DFT results

1. Zr$_2$TiO$_6$ [Pbcn]: DFT (r2SCAN) proportion of the positive part of the thermal expansion coefficient α at room temperature cancelled by phonons with Grüneisen parameter γ < 0, from the r2SCAN functional 0.00 %
2. Hf$_3$GeO$_8$ [I$\bar{4}$2m]: DFT (r2SCAN) proportion of the positive part of the thermal expansion coefficient α at room temperature cancelled by phonons with Grüneisen parameter γ < 0, from the r2SCAN functional 0.00 %